Calculated properties

CeOSe in P4/nmm | r2SCAN | average surface energy of the equilibrium crystal shape 0.56 J/m^2 | proportion of the equilibrium particle surface occupied by the dominant facet type 57 % | ECS flatness 2.88 | equilibrium crystal shape (ECS) elongation 1 | sphericity Ψ of the equilibrium particle shape 0.77 | formation energy of a 5 nm nanoparticle -2.766 eV atom⁻¹
Na3La2Th in P-3m1, #164, face: (0 0 1) | r2SCAN | average surface energy of the equilibrium crystal shape 0.39 J/m^2 | proportion of the equilibrium particle surface occupied by the dominant facet type 49 % | ECS flatness 2.23 | equilibrium crystal shape (ECS) elongation 1 | sphericity Ψ of the equilibrium particle shape 0.81 | formation energy of a 5 nm nanoparticle 0.161 eV atom⁻¹
ThAsSe in P4/nmm, #129 | r2SCAN | average surface energy of the equilibrium crystal shape 0.63 J/m^2 | proportion of the equilibrium particle surface occupied by the dominant facet type 45 % | ECS flatness 1.73 | equilibrium crystal shape (ECS) elongation 1 | formation energy of a 5 nm nanoparticle -1.505 eV atom⁻¹
ordered Ba0.5Sr0.5O in R-3m, #166 | r2SCAN | average surface energy of the equilibrium crystal shape 0.47 J/m^2 | proportion of the equilibrium particle surface occupied by the dominant facet type 100 % | ECS flatness 1 | equilibrium crystal shape (ECS) elongation 1.01 | sphericity Ψ of the equilibrium particle shape 0.81 | formation energy of a 5 nm nanoparticle -2.760 eV atom⁻¹
GdO(OH) in P21/m | r2SCAN | average surface energy of the equilibrium crystal shape 0.63 J/m^2 | proportion of the equilibrium particle surface occupied by the dominant facet type 34 % | ECS flatness 1.61 | equilibrium crystal shape (ECS) elongation 1.16 | sphericity Ψ of the equilibrium particle shape 0.85 | formation energy of a 5 nm nanoparticle -2.718 eV atom⁻¹
SnTaS2 in P6_3/mmc, #194 | r2SCAN | average surface energy of the equilibrium crystal shape 0.68 J/m^2 | proportion of the equilibrium particle surface occupied by the dominant facet type 48 % | ECS flatness 2.13 | equilibrium crystal shape (ECS) elongation 1 | sphericity Ψ of the equilibrium particle shape 0.84 | formation energy of a 5 nm nanoparticle -0.818 eV atom⁻¹
SrScSb in I4/mmm, #139, face: (0 0 1) | r2SCAN+rVV10 | average surface energy of the equilibrium crystal shape 0.69 J/m^2 | proportion of the equilibrium particle surface occupied by the dominant facet type 47 % | ECS flatness 1.65 | equilibrium crystal shape (ECS) elongation 1 | formation energy of a 5 nm nanoparticle -0.815 eV atom⁻¹ | contribution of {001} to the surface area of the equilibrium crystal shape (ECS) 39 %
Er2Ni2I in R-3m, #166 | r2SCAN | average surface energy of the equilibrium crystal shape 0.58 J/m^2 | proportion of the equilibrium particle surface occupied by the dominant facet type 60 % | ECS flatness 3.31 | equilibrium crystal shape (ECS) elongation 1 | formation energy of a 5 nm nanoparticle -0.598 eV atom⁻¹
Mg2Ir5B2As in P4/mbm, #127 | r2SCAN | average surface energy of the equilibrium crystal shape 1.35 J/m^2 | proportion of the equilibrium particle surface occupied by the dominant facet type 62 % | ECS flatness 1 | equilibrium crystal shape (ECS) elongation 1.44 | sphericity Ψ of the equilibrium particle shape 0.88 | formation energy of a 5 nm nanoparticle -0.313 eV atom⁻¹
Li2EuTe2 in P-3m1, face: (0 0 1) | r2SCAN+rVV10 | average surface energy of the equilibrium crystal shape 0.40 J/m^2 | proportion of the equilibrium particle surface occupied by the dominant facet type 76 % | ECS flatness 1.25 | equilibrium crystal shape (ECS) elongation 1 | sphericity Ψ of the equilibrium particle shape 0.84 | formation energy of a 5 nm nanoparticle -1.389 eV atom⁻¹
ThOSe in P4/nmm, #129 | r2SCAN | average surface energy of the equilibrium crystal shape 0.67 J/m^2 | proportion of the equilibrium particle surface occupied by the dominant facet type 53 % | ECS flatness 2.64 | equilibrium crystal shape (ECS) elongation 1 | sphericity Ψ of the equilibrium particle shape 0.79 | formation energy of a 5 nm nanoparticle -3.103 eV atom⁻¹
ErVO4 in I4_1/amd, #141 | r2SCAN | average surface energy of the equilibrium crystal shape 0.83 J/m^2 | proportion of the equilibrium particle surface occupied by the dominant facet type 63 % | ECS flatness 1 | equilibrium crystal shape (ECS) elongation 1.68 | sphericity Ψ of the equilibrium particle shape 0.85 | formation energy of a 5 nm nanoparticle -3.228 eV atom⁻¹
YAlSi in Cmcm, #63 | r2SCAN | average surface energy of the equilibrium crystal shape 1.22 J/m^2 | proportion of the equilibrium particle surface occupied by the dominant facet type 45 % | ECS flatness 1.03 | equilibrium crystal shape (ECS) elongation 1.05 | sphericity Ψ of the equilibrium particle shape 0.93 | formation energy of a 5 nm nanoparticle -0.475 eV atom⁻¹
VCr in Pm-3m, #221, face: (1 0 0) | r2SCAN | average surface energy of the equilibrium crystal shape 2.65 J/m^2 | ECS flatness 1 | equilibrium crystal shape (ECS) elongation 1 | sphericity Ψ of the equilibrium particle shape 0.98 | formation energy of a 5 nm nanoparticle 0.289 eV atom⁻¹ | contribution of {100} to the surface area of the equilibrium crystal shape (ECS) 14 %
Ti2InN MAX phase | r2SCAN | average surface energy of the equilibrium crystal shape 1.71 J/m^2 | proportion of the equilibrium particle surface occupied by the dominant facet type 45 % | ECS flatness 1 | equilibrium crystal shape (ECS) elongation 1.15 | sphericity Ψ of the equilibrium particle shape 0.94 | formation energy of a 5 nm nanoparticle -1.014 eV atom⁻¹
Th2ZnAs2O2 in P-4m2 | r2SCAN | average surface energy of the equilibrium crystal shape 1.08 J/m^2 | ECS flatness 1.12 | equilibrium crystal shape (ECS) elongation 1 | sphericity Ψ of the equilibrium particle shape 0.94 | formation energy of a 5 nm nanoparticle -2.224 eV atom⁻¹
Li3PO4 in P63mc | r2SCAN+rVV10 | average surface energy of the equilibrium crystal shape 0.73 J/m^2 | proportion of the equilibrium particle surface occupied by the dominant facet type 59 % | ECS flatness 1 | equilibrium crystal shape (ECS) elongation 1.93 | sphericity Ψ of the equilibrium particle shape 0.84 | formation energy of a 5 nm nanoparticle -2.540 eV atom⁻¹
UAsTe in P4/nmm, #129, face: (0 0 1) | r2SCAN | average surface energy of the equilibrium crystal shape 0.40 J/m^2 | proportion of the equilibrium particle surface occupied by the dominant facet type 57 % | ECS flatness 3.15 | equilibrium crystal shape (ECS) elongation 1 | contribution of {001} to the surface area of the equilibrium crystal shape (ECS) 57 %
TbIn(PO4)2 in I-4m2, #119 | r2SCAN | average surface energy of the equilibrium crystal shape 0.85 J/m^2 | proportion of the equilibrium particle surface occupied by the dominant facet type 69 % | ECS flatness 1 | equilibrium crystal shape (ECS) elongation 1.91 | sphericity Ψ of the equilibrium particle shape 0.83 | formation energy of a 5 nm nanoparticle -2.664 eV atom⁻¹
CaY2CF4 in R-3m, #166 | r2SCAN | average surface energy of the equilibrium crystal shape 0.60 J/m^2 | proportion of the equilibrium particle surface occupied by the dominant facet type 53 % | ECS flatness 2.04 | equilibrium crystal shape (ECS) elongation 1 | sphericity Ψ of the equilibrium particle shape 0.78 | formation energy of a 5 nm nanoparticle -3.189 eV atom⁻¹
Sm9S8F11 in Imm2 | r2SCAN | average surface energy of the equilibrium crystal shape 0.52 J/m^2 | proportion of the equilibrium particle surface occupied by the dominant facet type 60 %
SiS2 in I2_12_12_1, #24 | r2SCAN | average surface energy of the equilibrium crystal shape 0.53 J/m^2 | proportion of the equilibrium particle surface occupied by the dominant facet type 41 % | ECS flatness 1.68 | equilibrium crystal shape (ECS) elongation 1.12 | formation energy of a 5 nm nanoparticle -0.602 eV atom⁻¹
SrPuN2 in R-3m | r2SCAN | average surface energy of the equilibrium crystal shape 0.77 J/m^2 | ECS flatness 1 | equilibrium crystal shape (ECS) elongation 1.01 | formation energy of a 5 nm nanoparticle -1.210 eV atom⁻¹
NaHoAl4C4 in P-3m1 | r2SCAN | average surface energy of the equilibrium crystal shape 1.14 J/m^2 | proportion of the equilibrium particle surface occupied by the dominant facet type 48 % | ECS flatness 1.89 | equilibrium crystal shape (ECS) elongation 1 | sphericity Ψ of the equilibrium particle shape 0.80 | formation energy of a 5 nm nanoparticle -0.166 eV atom⁻¹